Computed values

With optB88-vdW//r²SCAN+rVV10, we obtain for the reaction N-H* + HfCl4 → N-HfCl3* + HCl at a full inhibitor layer of methanesulfonic acid (bound by MeSO3H + NH2* → CH3SO3* + NH3; 3.4 per nm²) on a-Si3N4 with 4.3 NH2/nm² and 4.3 NH/nm² (1.16 nm² surface unit cell) (remark: not checked against measurements; its edge-sharing tetrahedra may be unusually reactive; one patch of a glass that a learned potential made; the slab has a lower form) a transition-state energy (relative to the separated reactants) of 1.00 eV, an activation barrier (from the adsorbed state) of 2.36 eV, a shift of the transition-state energy by the inhibitor (inhibited less uninhibited surface, each at its best site) of 2.22 eV, a reaction energy (from the separated reactants to the adsorbed products) of -0.28 eV and a reaction energy (from the separated reactants to the separated products) of 0.03 eV.
Calculations on cubic MgCu4In [F-43m, no. 216] with r2SCAN meta-GGA (remark: not checked against measurements) yield a share of the projected density of states at the Fermi level (Mg s orbitals) of 3 %, a share of the projected density of states at the Fermi level (Mg p orbitals) of 3 %, a share of the projected density of states at the Fermi level (Cu s orbitals) of 12 %, a share of the projected density of states at the Fermi level (Cu p orbitals) of 16 %, a share of the projected density of states at the Fermi level (Cu d orbitals) of 24 % and a share of the projected density of states at the Fermi level (In s orbitals) of 2 %.
Calculations on Ti_6 on bare Si(100)-p(2×2) featuring buckled surface dimers, no passivation (lowest-energy isomer identified, without surface reaction) with r²SCAN+rVV10 (remark: this method missed its lab check; an atom lies within the surface; a larger cell may hold a lower, longer shape; rests on an intact structure that is metastable against reacting with the surface; the program warned about an electronic state; the flat form isn't level) yield a binding energy per atom against isolated adatoms (positive if bound) of -0.15 eV, an energy to detach one atom as an isolated adatom of -0.15 eV, an energy per atom relative to the bulk metal of -0.06 eV, a binding energy per atom against free atoms (positive if bound) of 4.94 eV, an energy to split into adsorbed clusters of 4 and 2 atoms of 0.40 eV and an energy to split into adsorbed clusters of 3 and 3 atoms of 0.92 eV.
With r2SCAN meta-GGA, we obtain for the N_O defect in a-In-Ga-Zn-O with a cation ratio of In:Ga:Zn = 2:1:3 (at an O site with original Zn–O bonds of 1.94 and 1.97 Å and In–O bonds of 2.12 and 2.27 Å) (remark: a learned potential made the glass; not checked against measurements, and a related check on crystals missed; a single hole may be bound too weakly; one site in one model) a transition level below conduction band (+1/0) of 0.85 eV, a transition level below conduction band (0/-1) of 0.46 eV, a transition level above valence band (+1/0) of 0.28 eV and a transition level above valence band (0/-1) of 0.67 eV.
With r²SCAN-D4//ωB97X-D3(BJ), we obtain for the reaction B(NH3)(g) + e⁻ → B⁻(g) + NH3⁺(g) + e⁻ (remark: not checked against measurements; the neutral has a lower form) a thermochemical threshold energy at 0 K of 10.10 eV.
Calculations on Ge_Si in C54 titanium disilicide with RPBE (remark: not checked against measurements) yield a relaxation volume of 3.0 Å³, a slope of the formation energy with tensile biaxial strain in the (001) plane of -44 meV/% and a slope of the formation energy with tensile strain under uniaxial stress along [100] of -21 meV/%.
Calculations on CH3OH(ads) → CH3(ads) + OH(ads) on Al3Ti(110) with Al termination with optB88-vdW//rev-vdW-DF2 (remark: not checked against measurements) yield a reaction energy (each species adsorbed separately) of -1.34 eV.
With ωB97M-V/C-PCM//B3LYP-D4, we obtain for HBr + Si(OH)3(OAl(OH)2(H2O)) → Si(OH)4 + AlBr(OH)2(H2O) (in water) (purely implicit solvation in pure water, undissociated molecules at 1 M) (remark: checked against only a few measurements) a Gibbs energy of reaction at 25 °C of -10.6 kJ/mol.
With r2SCAN meta-GGA, we obtain for interstitial cobalt atom at a pure-edge Lomer dislocation in cubic Ge (germanium) [Fd-3m, no. 227] (Burgers vector 1/2⟨110⟩, line along ⟨110⟩, glide plane (001), core structure: 5/7 ring, one defect per 16.1 Å of line) (remark: the crystal between the cell's cores is strongly sheared) a distance from Co to its nearest atom (at the core, charge +1) of 2.45 Å, a Löwdin charge of Co (at the core, charge +1) of 0.80 e, a Hirshfeld moment of Co (at the core, charge +1) of 1.78 μB, a distance of its best site from the core's centre (charge +1) of 4.9 Å and an excess Voronoi volume of its best site in the clean core (charge +1) of 4.6 %.
With LC-ωPBE-D3(BJ)/SMD//B3LYP-D4, we obtain for the scission of the B–O bond in the borosilicate glass model cluster B(OH)2-OSi(OH)3 by aqueous H2PO4⁻ (associative attack at 1 molar etchant, with 3 more water molecules included explicitly) (remark: this method missed its lab check) a Gibbs energy of the reactant complex relative to the separated reactants (25 °C) of -4.3 kJ/mol, a Gibbs energy of the first transition state relative to the separated reactants (B-O forms, 25 °C) of 20.2 kJ/mol, a Gibbs energy of the first intermediate relative to the separated reactants (adduct, 25 °C) of 4.7 kJ/mol, a Gibbs energy of the second intermediate relative to the separated reactants (adduct, 25 °C) of 30.6 kJ/mol and a Gibbs energy of the product complex relative to the separated reactants (25 °C) of 8.2 kJ/mol.
Calculations on tetragonal Pd5SnP [P4/mmm, no. 123] (geometry optimized at the r²SCAN level) with HSE06 hybrid DFT yield a ballistic conductance per area (across the (001) plane) of 0.538 ×10¹⁵ S/m², a ballistic conductance per area (across the (100) plane) of 0.468 ×10¹⁵ S/m², a ballistic conductance per area (across the (110) plane) of 0.530 ×10¹⁵ S/m², a ballistic conductance per area (across the (101) plane) of 0.504 ×10¹⁵ S/m² and a ballistic conductance per area (across the (111) plane) of 0.518 ×10¹⁵ S/m².
Calculations on the reaction H* + H* → H2(g) (recombinative desorption) at the two atoms of one dimer (Ge-H and Ge-H) on H-covered Ge0.875Sn0.125(001)-2×1, coherently strained to Ge (−1.9% in-plane strain) (surface cell area 2.56 nm²) with transition-state theory on RPBE//r²SCAN+rVV10 (remark: r2SCAN+rVV10 missed its lab check on barriers; one random arrangement of the alloy) yield a log10 of the rate constant of crossing the barrier in s⁻¹ (300 °C) of -1.8, a log10 of the rate constant of crossing the barrier in s⁻¹ (400 °C) of 0.5 and a log10 of the rate constant of crossing the barrier in s⁻¹ (500 °C) of 2.3.
Calculations on P42/nmc-phase Hf0.5Zr0.5O2 whose cation sites are 3.12% Sr and whose O sites are 1.56% vacant, the vacancies compensating the dopant (film constrained in plane to the (111) net of the polar phase, biaxially strained by +3%, own lowest-energy orientation, alloy modeled by one Zr16Hf15SrO63 SQS) with DFT (PBEsol) (remark: the same calculation in r2SCAN+rVV10 missed its lab check; the tetragonal cell is distorted, and is tetragonal only on average) yield a mean static permittivity (at fixed strain) of 27.5, a static permittivity normal to the film (at fixed strain, with its fourfold axis at about 55° to the film's normal) of 27.3, a lowest principal static permittivity (at fixed strain) of 19.5, a middle principal static permittivity (at fixed strain) of 29.1 and a highest principal static permittivity (at fixed strain) of 34.0.
With DFT (PBEsol), we obtain for the [1-10] symmetric tilt boundary Σ17(223) in Ag (fcc) (remark: the same calculation in r2SCAN missed its lab check; a lower structure may exist) a grain boundary energy of 0.478 J/m².
Calculations on CuBe [Pm-3m] ((001) top surface, current along [100], single crystal with fully diffuse surfaces) with r²SCAN + a Boltzmann size-effect model (remark: not checked against measurements; its bulk resistivity comes from a calculation that missed its lab check) yield a square-wire resistivity at 295 K (5 nm wide) of 13.0 μΩ cm, a square-wire resistivity at 295 K (10 nm wide) of 8.66 μΩ cm and a square-wire resistivity at 295 K (20 nm wide) of 6.34 μΩ cm.
With r2SCAN meta-GGA, we obtain for a Zn atom (bonded to 4 O; 3.77 Å from the defect) at an O vacancy holding two H (charge +2; as one H on metal and a hydroxyl; the missing O was bonded to 2 In and 1 Ga; nearest metals Ga at 1.7 Å, In at 2.0 Å, In at 2.4 Å, Ga at 3.3 Å and Zn at 3.8 Å) in a-InGaZnO4 (low density, 4.75 g/cc) (remark: not checked against measurements; a learned potential made the glass; without the cell's charged background, about 0.2 eV higher per unit of positive charge; with the core hole its sign may differ) an initial-state Zn 1s binding-energy shift (relative to its element's mean in the defect-free film) of 0.03 eV and an initial-state Zn 1s binding-energy shift (relative to the same atom without the defect) of 0.36 eV.
Calculations on RuO4 adsorbed on a full inhibitor layer of HCOOH (bound by HCOOH + OH* → CHO2* + H2O; 4.1 per nm²), less one molecule per cell, on amorphous SiO2 surface with an OH density of 4.1 nm⁻² (1.45 nm² surface unit cell) with optB88-vdW//r²SCAN+rVV10 (remark: not checked against measurements; one patch of a glass that a learned potential made; the slab has a lower form) yield a molecular adsorption energy (negative if bound) of -0.75 eV.
With ωB97X-D3(BJ), we obtain for gaseous RhCp (name: (cyclopentadienyl)rhodium) a Rh-C distance (center to ligand) of 2.250 Å.
Calculations on a self-supporting film (orientation (100), thickness 1.1 nm) of tetragonal CuAl2 (copper dialuminide) [I4/mcm, no. 140] (11 atomic planes thick, aluminum outermost on each side, initially 1.09 Å from the aluminum plane beneath, conduction along [010] at 300 K) with r2SCAN meta-GGA (remark: not checked against measurements) yield a ballistic conductance per width (Fermi level shifted by -0.2 eV) of 12.0 G₀/nm, a ballistic conductance per width (Fermi level shifted by -0.1 eV) of 11.9 G₀/nm, a ballistic conductance per width (Fermi level shifted by +0.1 eV) of 12.2 G₀/nm and a ballistic conductance per width (Fermi level shifted by +0.2 eV) of 12.7 G₀/nm.
Calculations on Sb_6/ML-WS2 (ML = monolayer) (unreacted adsorbed state) with DFT (PBEsol) (remark: the same calculation in r2SCAN+rVV10 missed its lab check; the flat form isn't level) yield an energy of the heaped or upright form less the flat-lying form of -1.91 eV.
With scalar-relativistic r²SCAN, we obtain for the Ga–Hg pair (neutral atoms, isolated) (spin-polarized (unrestricted), lowest state found) an expectation value of S² (1.4 Å apart) of 0.76, an expectation value of S² (1.5 Å apart) of 0.76, an expectation value of S² (1.6 Å apart) of 0.76, an expectation value of S² (1.8 Å apart) of 0.76, an expectation value of S² (2 Å apart) of 0.76 and an expectation value of S² (2.2 Å apart) of 0.76.
Calculations on AlCl3 on clean InP(110) (associative (non-dissociative) adsorption at 0.68 nm⁻²) with rev-vdW-DF2//r²SCAN+rVV10 (remark: the same calculation in r2SCAN+rVV10 missed its lab check; counts from the monomer, though the vapour can be largely dimers) yield an adsorption energy (negative if bound) of -2.13 eV.
With scalar-relativistic r²SCAN, we obtain for the Sc–Cr pair (neutral atoms, isolated) (classical trajectories on the repulsive branch of the lowest potential curve found, Cr impinging on stationary Sc, laboratory impact energy) (remark: not checked against measurements) a nuclear stopping cross section (at 216 eV) of 320 eV Å², a nuclear stopping cross section (at 647 eV) of 582 eV Å², a nuclear stopping cross section (at 2157 eV) of 1040 eV Å² and a nuclear stopping cross section (at 6470 eV) of 1500 eV Å².
Calculations on R3m-structured InGaZnO4 with 7.7×10²⁰ Zr atoms per cubic centimeter in place of 6.25% of its Zn atoms (crystal with separate Ga and Zn layers, neutral dopants in a periodic supercell, undoped r2SCAN lattice parameters, without SOC) with LAK on r²SCAN geometries (remark: not checked against measurements) yield a dopant scattering potential for electrons (rms matrix element times cell volume, between states 0.60 Å⁻¹ apart and 1.09 eV from the band edge) of 13 eV Å³.